Task: estimate the LAK on r2SCAN geometries result for an O atom (bonded to 3 Ga; to 2 Ga and 1 Zn without the defect; 4.00 Å from the defect) at an O vacancy holding one H (charge +1; as H on metal; the missing O was bonded to 2 Ga and 1 Zn; nearest metals Ga at 1.8 Å, Zn at 2.2 Å, Ga at 2.8 Å, Ga at 3.1 Å and Ga at 3.3 Å) in amorphous oxide of Ga and Zn in the atomic ratio 2:1 (remark: such values missed their lab check; a learned potential made the glass).
Answer: ¹⁷O C_Q 4.14 MHz